We ran RPBE on grain boundary diffusion of P along the Σ3(111)[1-10] symmetric tilt boundary of fcc Cu (remark: the same calculation in r2SCAN missed its lab check) and found that its segregation energy from its most stable site in bulk Cu (negative if bound) is -0.02 eV.